First-principles data

compound, system, functional, remark, result
gaseous Ni(NH3), name: amminenickel, B2GP-PLYP-D3(BJ)//ωB97X-D3(BJ), not checked against measurements; a ground state's spin is unsure, adiabatic IP 5.71 eV; EA_ad (anion is a loosely bound fragment complex) 0.57 eV
Si-I, "defect pair of a monovacancy and substitutional germanium, energetically preferred configuration in each charge state", DD-r²SCAN, the spin is unsure, charge-state transition level (+/0) referenced to the VBM 0.21 eV; pressure coefficient of ε(+1/0) − E_V -76 meV/GPa; ∂(E_CBM − ε(+1/0))/∂P 59 meV/GPa
non-crystalline In–Ga–Zn oxide with [In]:[Ga]:[Zn] = 2:1:2, "O atom (bonded to 4 Zn; 3.86 Å from the defect) at interstitial H (charge -1; as a hydroxyl; nearest metals Zn at 2.4 Å, In at 2.5 Å, Zn at 2.7 Å, Zn at 2.7 Å and In at 2.9 Å)", r2SCAN meta-GGA, "not checked against measurements; a learned potential made the glass; metals trap two of the electrons, and in HSE06 such forms are almost never as stable as charge +1; includes a lasting rearrangement of the glass; without the cell's charged background, about 0.2 eV higher per unit of positive charge; with the core hole its sign may differ", initial-state O 1s core-level binding energy shift relative to the O average in the defect-free film -0.08 eV; initial-state ΔBE(O 1s) vs. the same atom without the defect 0.09 eV
non-crystalline In–Ga–Zn oxide with [In]:[Ga]:[Zn] = 1:4:1, metal with a share of the trapped electrons at an O vacancy (charge 0), r²SCAN ΔSCF, not checked against measurements; a learned potential made the glass; some sites include a lasting rearrangement of the glass, "Ga 2p binding energy minus its mean value in the defect-free film (averaged over 13 Ga sites) -0.27 eV; lowest Ga 2p chemical shift from the mean gallium binding energy in the defect-free film (13 sites where the atom is gallium) -0.94 eV; maximum ΔE_B(Ga 2p) over 13 Ga-occupied sites, referenced to the mean for Ga in the defect-free film 0.14 eV; Ga 2p ΔBE spread (1σ over the 13 selected sites that are Ga) 0.26 eV; mean shift in Ga 2p core-electron binding energy (ΔCEBE) across the 9 sites whose first coordination shell is 3 O, measured from the Ga average in the defect-free film -0.26 eV; mean shift in Ga 2p core-electron binding energy (ΔCEBE) across the 4 sites whose first coordination shell is 4 O, measured from the Ga average in the defect-free film -0.31 eV"
"loss of one H atom from adsorbed AlHCl₂ to the Al/Ni-terminated NiAl(110) surface, leaving AlCl₂* and H*", -, harmonic transition-state theory on r²SCAN+rVV10//rev-vdW-DF2, the same calculation in rev-vdW-DF2 missed its lab check on barriers, "base-10 logarithm of the forward reaction rate constant in s⁻¹ at 200 °C 13.0; base-10 logarithm of the forward reaction rate constant in s⁻¹ at 300 °C 13.0; base-10 logarithm of the forward reaction rate constant in s⁻¹ at 400 °C 13.1; log10 k_b (s⁻¹ per site, unit coverages) at 300 °C 11.4; reactive sticking coefficient at 300 °C (log10) 0.0"
non-crystalline In–Ga–Zn oxide with [In]:[Ga]:[Zn] = 10:1:1, hydroxyl's O at interstitial H (charge +1), LAK ΔSCF on r²SCAN geometries, a learned potential made the glass; some sites aren't minima in HSE06; some sites include a lasting rearrangement of the glass, "O 1s binding energy shift scatter (1σ, 15 sites) 0.47 eV"
"loss of one F atom from adsorbed SiF₃ to the Ni/Si-terminated NiSi(111) surface, leaving SiF₂* and F*", -, harmonic transition-state theory on optB88-vdW//rev-vdW-DF2, the same calculation in rev-vdW-DF2 missed its lab check on barriers, "base-10 logarithm of the forward reaction rate constant in s⁻¹ at 200 °C 5.1; base-10 logarithm of the forward reaction rate constant in s⁻¹ at 300 °C 6.3; base-10 logarithm of the forward reaction rate constant in s⁻¹ at 400 °C 7.2; log10 k_b (s⁻¹ per site, unit coverages) at 300 °C 4.4"
gas-phase reaction GeH3Me → GeH2Me + H, -, a collision-limit estimate on CCSD(T)//PBE0-D3(BJ), not checked against measurements, upper bound on log10(k∞/s⁻¹) at 200 °C -22.2; upper bound on log10(k∞/s⁻¹) at 300 °C -15.3; upper bound on log10(k∞/s⁻¹) at 400 °C -10.5
low-density non-crystalline InGaZnO₄ (mass density 4.75 g/cm³), "O atom (bonded to 2 In and 1 Ga; 3.47 Å from the defect) at an O vacancy holding one H (charge -1; as H on metal; the missing O was bonded to 3 In; nearest metals In at 1.6 Å, In at 1.9 Å, In at 2.1 Å, Zn at 3.0 Å and Zn at 3.3 Å)", HSE06 on r²SCAN geometries, "such values missed their lab check; a learned potential made the glass; it may ionize in a larger cell; metals trap two of the electrons, and in HSE06 such forms are almost never as stable as charge +1", oxygen-17 quadrupolar coupling C_Q 5.35 MHz
interstitial O atom in the vicinity of the a-Al₂O₃/a-InGaZnO₄ interface, "5.0 Å from interface 2 in a-Al₂O₃, coordinated by 2 Al and 1 O in the 0 charge state and by 3 Al in the -2 charge state", r2SCAN meta-GGA, one site in one model; not converged with the cell's size; the same calculation in HSE06 missed its lab check, "effective correlation energy U (negative for negative-U behavior), charge state -1 -0.15 eV"
SiBr₂Cl* → SiBr₂* + Cl* on the Si-terminated TaSi₂(10-12) surface, -, optB88-vdW//rev-vdW-DF2, not checked against measurements, reaction energy with each species adsorbed separately -0.20 eV
gas-phase dissociative electron attachment e⁻ + CF2=CH → CF2 + CH⁻, "parent molecule: 2,2-difluorovinyl radical", ωB97M-V//ωB97X-D3(BJ), not checked against measurements, thermochemical reaction threshold ΔE(0 K) 3.58 eV